First-principles data

Pt$_{2}$GeSi, film, in (100) orientation,, film thickness ca. 7 Å, Miller indices {110} referred to the underlying tetragonal lattice; DFT-PBEsol; WF: 4.94 eV
FeSi-type RuGe, (001) facet, 9.6 Å slab; PET-MAD-S 1.6+D3(BJ) (machine-learned potential); surface energy σ: 2.27 J/m^2